Compound  Space group  System  Functional  Remark  Result
amorphous Si3N4 with 4.3 NH2 and 4.3 NH per 100 Å² of surface  -  dichlorobis(cyclopentadienyl)hafnium adsorbed on a full inhibitor layer of acetic acid (bound by AcOH + NH2* → C2H3O2* + NH3; 4.3 per nm²), cell footprint 1.16 nm², gas pressure set to 10 Pa  transition-state theory on HSE06-D3(BJ)//r2SCAN+rVV10  not checked against measurements; one patch of a glass that a learned potential made; the slab has a lower form; with estimated vibrations  log10 of the equilibrium fractional coverage by the intact molecule, ignoring reactions (250 °C) -5.4
amorphous oxide of In and Ga in the atomic ratio 2:1  -  H atom (neighbours Ga at 1.83 Å (which has 4 O), In at 2.03 Å (4 O), In at 2.43 Å (5 O); nearest O at 2.47 and 2.56 Å) at an O vacancy holding one H (charge 0; as H on metal; the missing O was bonded to 2 In and 1 Ga; nearest metals Ga at 1.9 Å, In at 2.2 Å, In at 2.3 Å, In at 3.4 Å and In at 3.5 Å)  DFT-r2SCAN  a learned potential made the glass; this form is never the stable one in HSE06  net s spin on the atom (in its PAW sphere) 0.006 electrons
amorphous solid Rh80C20  -  generated by the melt-quench method, ionic motion neglected  r2SCAN + Kubo-Greenwood on PBEsol geometries  this method missed its lab check on glasses; some light atoms bonded to each other; not fully relaxed; a learned potential made the glass  residual resistivity 85.9 μΩ cm
RuCl2(CO) adsorbed on Ru(0001) precovered with 5.9 N per nm²  -  1.02 nm² cell  RPBE//rev-vdW-DF2  the same calculation in rev-vdW-DF2 missed its lab check on clean surfaces; the layer rearranges into a higher form than its reference, and a lower one may exist  formation energy (against Ru(s), CH4(g), H2O(g), HCl(g) and H2(g)) 1.91 eV
polar orthorhombic (Pca21) Hf0.5Zr0.5O2 with Si on 3.12% of the cation sites and uncompensated vacancies on 1.56% of the O sites  -  stress-free, one quasi-random Zr16Hf15SiO63 cell, uniform polarization reversal with the polar and spacer layers swapping roles  r2SCAN+rVV10  not checked against measurements  energy of the reversed state relative to the start, with the dopants left in place 6.2 meV per formula unit; spontaneous polarization (half the charge switched along c) 50.7 μC/cm²
cubic Al2Sc  Fd-3m  Al–vacancy pair on the Sc sublattice  DFT-r2SCAN  this method missed its lab check on diffusion in compounds  migration barrier 1.26 eV; activation energy of diffusion, formation plus migration (stoichiometric crystal at 300 °C) 4.93 eV
amorphous oxide with a metal composition of In:Ga:Zn = 2:1:1  -  O atom (neighbours Ga at 2.06 Å (which has 5 O), Zn at 2.09 Å (5 O), In at 2.11 Å (6 O), In at 2.23 Å (6 O)), quenched configuration 2, free of defects, after an energy-lowering rearrangement, broadening width 1 eV, measured ZnO peak used as the energy calibration standard  r2SCAN with half a core hole  not checked against measurements; a learned potential made the glass  peak cross-section of the O K-edge absorption (1st of 3 peaks) 0.97 Mb; peak cross-section of the O K-edge absorption (2nd of 3 peaks) 1.11 Mb; peak cross-section of the O K-edge absorption (3rd of 3 peaks) 0.75 Mb
Ga2O3 with an amorphous structure  -  Ga atom (neighbours O at 1.84, 1.85, 1.86 and 1.88 Å; nearest metal Ga at 3.10 Å; 4.0 Å from the defect) at an O vacancy (charge +1; the missing O was bonded to 3 Ga; nearest metals Ga at 1.7 Å, Ga at 1.9 Å, Ga at 2.0 Å, Ga at 3.1 Å and Ga at 3.4 Å)  HSE06 on r2SCAN geometries  not checked against measurements; a learned potential made the glass; this method's Ga and In couplings were 30 to 70% too small in two measured radicals; the isotropic part lacks core polarization; this form is never the stable one in HSE06  isotropic ⁶⁹Ga hyperfine coupling 108 MHz; principal ⁶⁹Ga hyperfine value (smallest in size) 105 MHz; principal ⁶⁹Ga hyperfine value (middle in size) 105 MHz; principal ⁶⁹Ga hyperfine value (largest in size) 115 MHz
(10-14)-oriented MgCl2 surface  -  reaction Mg* + 2 Cl* + 2 NH3(g) → Mg vacancy + Mg(NH2)2(g) + 2 HCl(g) at a top Mg atom (originally bonded to 5 Cl), lateral cell area of 1.56 nm²  ωB97M-V//r2SCAN+rVV10  r2SCAN+rVV10 missed its lab check on which materials etch  overall reaction energy per atom removed 6.39 eV
interface model of orthorhombic Hf0.5Zr0.5O2(100) on a-SiO2  -  O atom (bonded to 2 Zr at 2.04 to 2.08 Å and 1 Hf at 2.15 Å; 1.9 Å into the orthorhombic Hf0.5Zr0.5O2 from the interface) in a stack  HSE06 ΔSCF  atoms' shifts narrowly missed their lab check; one small model of the interface; the alloy is an ordered stand-in  core-level O 1s binding-energy shift (relative to the mean line inside the orthorhombic Hf0.5Zr0.5O2) -0.21 eV
NiAl  Pm-3m  step along [001] on the (110) surface, unreconstructed, one layer high, from the vicinal (320) surface with terraces 10.1 Å wide, lowest-energy edge termination in PBEsol at midway chemical potentials, whose least coordinated atom is Al with 8 neighbours, with 0.5 more Al atoms per period than the crystal and its terraces would have  LDA on rescaled PBEsol geometries  the same calculation in r2SCAN+rVV10 missed its lab check  step formation energy per period (chemical potentials midway between the pure elements' limits) 275 meV; step formation energy per length (chemical potentials midway between the pure elements' limits) 96.9 meV/Å; step formation energy per period (Ni-rich, at pure Ni's chemical potential) 630 meV; step formation energy per period (Al-rich, at pure Al's chemical potential) -80 meV
P-4m2 Si3Ge with 2.08% of the Ge atoms replaced by P (2.5×10²⁰ cm⁻³)  -  long-range-ordered alloy, regularly spaced neutral dopants, constrained to the pristine r2SCAN cell, no SO coupling  TASK on r2SCAN geometries  the same calculation in HSE06 missed its lab check; the sampled k-points may miss some valleys  optical effective mass (undoped host with as many electrons in jellium) 0.446 m_e; unscreened plasma energy (undoped host with as many electrons in jellium) 0.881 eV